DFT results

According to r2SCAN+rVV10, a gain peak (mostly the C-O stretch of O bonded to C and Hf) in the infrared difference spectrum (after less before, reacting groups only, field normal to the surface, 20 cm-1 line width) of the step O-HfCl3* + iPrOH → O-HfCl2(OiPr)* + HCl (earlier: HfCl4 binds at O-H and loses Cl as HCl) on hydroxylated α-cristobalite SiO2(101) (single silanols, 4.9 OH/nm²) (in-plane cell area of 1.6 nm²) (remark: such values missed their lab check in r2SCAN+rVV10; the product may have lower forms) has a band position (harmonic approximation) of 1158 cm⁻¹.